{"compound": "SiO2 on the polar planes of GaN", "system": "Si atom (bonded to 4 O at 1.58 to 1.66 Å; 4.4 Å from the defect's centre; 2.4 Å into the amorphous SiO2 from the interface at the N face (000-1) of GaN) at interstitial H (charge -1; 4.0 Å into the amorphous SiO2 from the interface at the N face (000-1) of GaN) in a stack", "method": "HSE", "remark": "one small model of the interface; atoms move off their sites", "q_IAO(Si) in the ground state [e]": 1.79}
{"compound": "AlH2Cl adsorbed on the Al/Ir-terminated IrAl(110) surface", "method": "r²SCAN+rVV10//rev-vdW-DF2", "remark": "the same calculation in rev-vdW-DF2 missed its lab check; a bond is so stretched that an adsorbate may be little more than its pieces", "energy of adsorption (negative = exothermic) [eV]": -4.21, "formation energy E_f with respect to solid aluminum and gaseous HCl and H2 [eV]": -4.31}
{"compound": "corundum-type gallium(III) oxide", "system": "Hf-on-Ga substitution (Hf_Ga), charge +1", "method": "GGA-PBEsol", "on-site force constant of Hf along the softest direction [eV/Å²]": 23.2, "intermediate principal on-site spring constant k_mid of hafnium [eV/Å²]": 27.7, "maximum principal value of the onsite force-constant tensor Φ_ii of the hafnium atom [eV/Å²]": 27.7}
{"compound": "the reaction HCOOH* + Cl* → HCOO* + HCl* on Ir(111)", "method": "harmonic transition-state theory on rev-vdW-DF2", "remark": "this method missed its lab check on barriers; a lower minimum than the products' lies just after the saddle", "log10 of the backward rate constant in site⁻¹ s⁻¹ at 300 °C and unit coverages": 13.1}